Simulation summary

Calculations on RbSrAlF6 (space group Imma) with r2SCAN shifted to the HSE06 gap yield a static refractive index n(0) of 1.40, a high-frequency relative permittivity of 1.97, a refractive index n (λ = 589 nm) of 1.41, a birefringence in the long-wavelength limit of 0.004, a Δn at 589 nm of 0.004 and an Abbe number (ν<sub>d</sub>) of 120.

Calculations on cubic Mo<sub>3</sub>PtN (space group Pm-3m, #221) with DFT (r2SCAN) yield a C11 of 590 GPa, a C12 of 158 GPa and a C44 of 129 GPa.

Calculations on tetragonal YRh<sub>2</sub>Al<sub>9</sub> (space group I4<sub>1</sub>/amd, #141) with DFT (r2SCAN) (remark: metallic, and in good metals electrons carry most of the heat) yield a ratio of bulk modulus to shear modulus of 2.37, a longitudinal speed of sound of 6.38 km/s, a transverse sound velocity of 3.32 km/s, a Debye-averaged speed of sound of 3.71 km/s, a Debye characteristic temperature of 436 K and a minimum lattice thermal conductivity of 1.1 W/mK.

With DFT (r2SCAN), we obtain for monoclinic Zr<sub>2</sub>V<sub>4</sub>Zn<sub>3</sub>N<sub>3</sub> (space group C2/c, #15) a C11 of 355 GPa, a C12 of 91.5 GPa, a C13 of 103 GPa, a C22 of 341 GPa, a C23 of 110 GPa and a C33 of 309 GPa.